ordered ZnGePSb₀.₅As₀.₅ (#1), +0.8% biaxial strain in the (001) plane / HSE06 / volume per atom: 23 Å³/atom
OsHCl6 (C2/m), at 2 GPa / r²SCAN+D3(BJ) / volume per atom: 21 Å³/atom
SnCuLaS₃ (#40) / PET-OMat-S (machine-learned potential) / volume per atom: 24 Å³/atom
GaPtLaN (#129) / LDA / volume per atom: 17 Å³/atom
CuMoNbZr (#216) / TM / volume per atom: 17 Å³/atom
Ga₃ZnCa (#119) / HSE06 / volume per atom: 20 Å³/atom
Ba₂SeH₂ (#164), at 4 GPa / HSE06 / volume per atom: 25 Å³/atom
AgInSTe (I212121) / GGA-PBEsol / volume per atom: 28 Å³/atom
Pt₄Ir (#87) / GGA-PBEsol / volume per atom: 15 Å³/atom
ordered Ta₀.₅Nb₀.₅As₂ (#8), -3% uniaxial strain along [001] / r²SCAN / volume per atom: 18 Å³/atom
fluorine (#176), at 2 GPa / PBEsol+D3(BJ) / volume per atom: 14 Å³/atom
Au₂TiCaGe (#119) / r²SCAN / volume per atom: 20 Å³/atom